{"compound": "K2NiF4-type barium orthostannate", "method": "hybrid DFT (HSE06)", "theoretical band gap [eV]": 4.46}